Calculated properties

Q: What does r2SCAN meta-GGA give for Se(N) in Ba3ZnN2O [P4/mmm, No. 123] (1 in 8)?
A: The a is 4.164 Å, the c-axis length is 9.334 Å, the average distance from the dopant site to its nearest neighbor is 2.217 Å and the change in cell volume per atom is 4.665 %.

Q: What does r2SCAN meta-GGA give for the Y2ZnAl (110) surface [Fm-3m, No. 225] (7.5 Å film)?
A: The average nearest-neighbor distance is 3.057 Å, the vertical distance between the film's topmost and bottommost nuclei is 5.186 Å and the min. internuclear distance is 3.007 Å.

Q: What does MGGAC give for La2Ni2FeRuAl4 [P-4m2, No. 115]?
A: The net magnetic moment μ is 0.20 μB per atom.

Q: What does DFT (PBEsol) give for a (001) slab of SrPd5Bi2 (about 12 Å thick (on the ordered crystal's own axes), with Sb for the outermost Bi)?
A: The average nearest-neighbor distance is 2.713 Å, the out-of-plane distance between the outermost atoms is 10.83 Å and the substituent–host NN distance in the slab is 2.568 Å.

Task: estimate the r2SCAN meta-GGA result for the Mn4FeNi5 (110) surface [C2/m, No. 12] (7.7 Å film).
Answer: average DOS within approximately ±0.2 eV of the Fermi level 0.352 states/eV per atom, spin polarization near the Fermi level -20.51 % and maximum local spin moment 4.089 Bohr magnetons

Task: estimate the HISS result for NdCoGe2 [Cmcm, No. 63].
Answer: theoretical energy gap 0.00 eV

Task: estimate the DFT-LDA result for Hf(Y) (site 1 of 2) in YSi3 [I4/mmm, No. 139] (25% Hf).
Answer: average DOS within approximately ±0.4 eV of the Fermi level 0.411 states/eV per atom

Task: estimate the PBEsol+DMFT result for the ReFeP (010) surface [Pnma, No. 62] (7.5 Å film).
Answer: largest persistent d-electron local moment in the paramagnet 1.239 Bohr magnetons, maximum equal-time d-shell moment 2.043 Bohr magnetons and mass enhancement m*/m 1.932

Task: estimate the r2SCAN meta-GGA result for L12 CoNi3 [Pm-3m] (remark: doubtful).
Answer: average DOS within approximately ±0.4 eV of the Fermi level 1.284 states/eV per atom

Q: What does rMS-RPBEl give for a 2D sheet of TiMo2S3Se3 [Cm, No. 8] (2 layers) (remark: doubtful)?
A: The electron affinity is 5.41 eV.

Q: What does HSE06 hybrid DFT give for SrRh2Bi2 [P21/m] (remark: doubtful: it includes the strain energy of another functional's geometry)?
A: The ΔH_f is -0.57 eV per atom.

Task: estimate the r2SCAN meta-GGA result for In(Ga) (site 1 of 3) in Sr2Pd3AuGa4 [P-4m2, No. 115] (1 in 16).
Answer: substitution energy 0.14 eV

Task: estimate the OFR2 result for Nb2FeB2 [P4/mbm, No. 127].
Answer: average DOS within approximately ±0.4 eV of the Fermi level 0.454 states/eV per atom, spin polarization near the Fermi level 34.22 % and maximum local spin moment 1.774 Bohr magnetons

Task: estimate the LAK result for Ni(Zn)^{0} in Ni2ZnAl2 [P4/mbm, No. 127] (30-atom cell, from the pure elements) (remark: doubtful: it includes the strain energy of another functional's geometry).
Answer: ΔE_f -0.05 eV

Task: estimate the WC result for KRbCd2F6 [Fm-3m, No. 225].
Answer: electron band mass 0.44 m_0

Task: estimate the HISS result for Ta2NbMo3 [P4/mmm, No. 123].
Answer: theoretical energy gap 0.00 eV